Calculated properties

We ran RPBE on V_AlV_Mo in Al₅Mo [R-3c, rhombohedral] (remark: the same calculation in r2SCAN missed its lab check on diffusion in compounds; a lower path may exist) and found that its basal-plane migration energy is 3.39 eV and its sum of defect formation energy and basal-plane migration barrier, stoichiometric crystal at 300 °C is 5.11 eV.
We ran optB86b-vdW on r²SCAN geometries on Mo migration by the interstitial mechanism in Ti2CN [I41/amd] (an ordered alloy) (remark: not checked against measurements) and found that its migration barrier within the (001) plane is 1.11 eV, its activation energy for migration in three dimensions is 1.17 eV and its highest saddle-point energy along the Mo diffusion path relative to bulk Mo is 10.73 eV.
When the Ni vacancy on Si-terminated fluorite NiSi2(111) (ideal cut, lowest-energy termination) is calculated with r2SCAN (remark: this method missed its lab check on pure metals' adatoms; a lower path may exist; a lower form of the defect may exist; this ideal face wouldn't be stable in equilibrium), the migration barrier is 1.90 eV.
We ran r2SCAN on Si migration by the interstitial mechanism in WC [P-6m2] (remark: not checked against measurements) and found that its migration barrier within the (001) plane is 2.95 eV, its upper bound on the barrier to 3D long-range migration, Em is 5.96 eV and its highest saddle-point energy along the Si diffusion path relative to bulk Si is 8.50 eV.
When H migration by the interstitial mechanism in zinc-blende SiGe [F-43m] (an ordered alloy, path: the lowest for long-range travel, charge +1) is calculated with r2SCAN (remark: not checked against measurements), the migration barrier is 0.63 eV, the activation volume for migration (positive when the barrier increases with pressure) is -5.5 Å3, the biaxial strain sensitivity of the activation energy for migration, (001) plane, tension positive, signed minimum over orientations is 29 meV/%, the dE_m/dε for in-plane biaxial strain, (001) plane (ε > 0 in tension, max. over orientations) is 42 meV/%, the min. dE_m/dε over orientations (uniaxial stress ∥ [110], tensile ε > 0) is 3 meV/% and the max. dE_m/dε over orientations (uniaxial stress ∥ [110], tensile ε > 0) is 26 meV/%.
We ran PBEsol on Vac_Si in Zr₂Si [I4/mcm, tetragonal] (remark: the same calculation in r2SCAN missed its lab check on diffusion in compounds; a lower path may exist) and found that its basal-plane migration energy is 5.70 eV and its sum of defect formation energy and basal-plane migration barrier, stoichiometric crystal at 300 °C is 8.14 eV.
We ran RPBE on the Ni vacancy defect on the CsCl-type NiAl(211) surface terminated by both Al and Ni atoms (ideal cut) (remark: the same calculation in r2SCAN missed its lab check on pure metals' adatoms) and found that its migration barrier along [01-1] is 1.44 eV and its total activation energy of diffusion (E_form + E_mig) in the [01-1] direction, stoichiometric crystal at 300 °C is 1.74 eV.
We ran PBEsol on Bᵢ migration in hcp Ti (path: the lowest for long-range travel within one plane) and found that its migration barrier is 1.02 eV.
We ran RPBE on r²SCAN geometries on vacancy-assisted molybdenum migration in Nb₂N [P-31m, trigonal] (on Nb's site, paired with a vacancy of Nb) (remark: not checked against measurements; a lower path may be missing; activation energies built on it missed their lab check) and found that its migration barrier within the (001) plane is 3.11 eV and its highest saddle-point energy for solute jumps, relative to the most stable solute–vacancy pair is 3.11 eV.
When vacancy-assisted aluminum migration in Ru [P6₃/mmc, hexagonal] (on Ru's site, paired with a vacancy of Ru) is calculated with optB86b-vdW on r²SCAN geometries (remark: not checked against measurements), the activation energy for migration in three dimensions is 2.07 eV, the highest saddle-point energy for solute jumps, relative to the most stable solute–vacancy pair is 0.82 eV and the solute–vacancy binding energy (positive = attractive) is 0.25 eV.
When Gaᵢ migration in wurtzite AlN (path: the lowest for long-range travel within one plane, charge +3) is calculated with r2SCAN (remark: not checked against measurements), the migration barrier is 1.44 eV.
When diffusion of the Mo vacancy along the coincidence interface of tetragonal MoSi2(110) with Ta-terminated WC-type TaN(0001) (matched at 4:9 surface cells, rotated by 0.1°, TaN strained by 2.8% and 2.5%) is calculated with r2SCAN (remark: this method missed its lab check; an idealized interface), the migration barrier along [-111] is 3.87 eV, the Ea for in-plane migration perpendicular to [-111] is 3.87 eV, the lowest-direction migration energy relative to bulk is -2.04 eV and the migration barrier in the easiest direction minus the bulk's, plus the segregation energy is -4.43 eV.
We ran PBEsol on oxygen-vacancy-assisted migration of oxygen-site nitrogen in wurtzite ZnO [P6₃mc, hexagonal] (path: the lowest for long-range travel within one plane, charge +1) (remark: not checked against measurements) and found that its migration barrier is 1.43 eV.
When diffusion of the Al self-interstitial along the coincidence interface of RuAl(110) with Ti-terminated TiN(111) (matched at 13:21 surface cells, rotated by 11.3°, TiN strained by 1.7% and -1.2%) is calculated with r2SCAN (remark: this method missed its lab check; an idealized interface; the defect's lowest form includes an antisite, and might come apart; may depend on the cell's width), the migration barrier along [001] is 1.15 eV and the migration barrier along [1-10] is 1.15 eV.
When diffusion of the O vacancy along the (100) twin boundary in monoclinic HfO2 (charge +2) is calculated with DD-PBE0 (remark: not checked against measurements; no finite-size charge correction), the migration barrier along [010] is 0.99 eV, the migration barrier along [001] is 0.82 eV and the lowest-direction migration energy relative to bulk is -0.01 eV.
We ran optB86b-vdW on r²SCAN geometries on vacancy-assisted tungsten migration in CuAl₂ [I4/mcm, tetragonal] (on Al's site, paired with a vacancy of Al) (remark: not checked against measurements; activation energies built on it missed their lab check) and found that its migration barrier within the (110) plane is 1.13 eV, its upper bound on the barrier to 3D long-range migration, Em is 2.70 eV and its highest saddle-point energy for solute jumps, relative to the most stable solute–vacancy pair is 1.13 eV.